First-principles data

compound & space group & theory & remark & formation energy [eV/atom] & experiment \\
\hline
Fe$_{2}$(SeO$_{3}$)$_{3}$ (iron(III) selenite) & P6$_{3}$/m & r²SCAN+D3 & D3 may have made this false & -1.12 & Fe2(SeO3)3 (phase not stated): formation enthalpy -1706.2 kJ/mol (298 K) \\
MnP-type PdGe & Pnma & r²SCAN+rVV10 & - & -0.43 & - \\
ceria (cerium(IV) oxide) & - & r²SCAN+rVV10 & - & -3.77 & formation enthalpy -1088.7 kJ/mol (cerianite, 298.15 K) \\
anti-CdCl2-type yttrium hypocarbide & - & HSEsol & - & -0.39 & - \\